V3W3Cr2 (space group Immm, no. 71), (010)-oriented surface, 6.4 Å film by GAM → density of electronic states g(E) within roughly 0.2 eV on either side of the Fermi level 1.195 states/eV per atom
Sc2ZrNiAu2Al3, slab cut parallel to the (010) plane, about 12 Å thick ({10-10} on the underlying hexagonal axes) by DFT-LDA → density of electronic states g(E) within roughly 0.2 eV on either side of the Fermi level 0.694 states/eV per atom
Co2Cu2Al (space group R-3m) by DFT (PBEsol) → density of electronic states g(E) within roughly 0.2 eV on either side of the Fermi level 0.840 states/eV per atom, shear modulus (VRH average) 84.85 GPa, Young's modulus (Voigt–Reuss–Hill average) 221.2 GPa, elastic modulus C11 328.1 GPa, elastic modulus C12 117.0 GPa, elastic modulus C13 106.4 GPa
Y3PdAg2 (space group P-3m1), (11-20) surface, 10.0 Å film by HSEsol → density of electronic states g(E) within roughly 0.2 eV on either side of the Fermi level 0.669 states/eV per atom
Fe5Sn (space group C2/m, no. 12), (010)-oriented surface, 8.2 Å film by HSE06 hybrid DFT → density of electronic states g(E) within roughly 0.2 eV on either side of the Fermi level 0.338 states/eV per atom, spin polarisation near the Fermi level -29.29 %, maximum atom-resolved spin moment 3.178 μB
Co3Al4 (space group R-3m, no. 166) by optB86b-vdW+SOC → density of electronic states g(E) within roughly 0.2 eV on either side of the Fermi level 0.700 states/eV per atom
Mg4AgIn5 (space group P4/mmm, no. 123) by HSE03 → density of electronic states g(E) within roughly 0.2 eV on either side of the Fermi level 0.310 states/eV per atom
Sc4FeGa, slab cut parallel to the (010) plane, about 12 Å thick (on the ordered crystal's own axes), with Hf for the outermost Sc by MS-PBEl → density of electronic states g(E) within roughly 0.2 eV on either side of the Fermi level 0.973 states/eV per atom